First-principles data

| compound | space group | functional | Drude plasma energy ħΩ_p [eV] | root-mean-square Fermi velocity [×10⁵ m/s] | ρ_0λ product [×10⁻¹⁶ Ω m²] |
|---|---|---|---|---|---|
| SrScIr4 | F-43m | r2SCAN | 3.49 | 2.95 | 13.4 |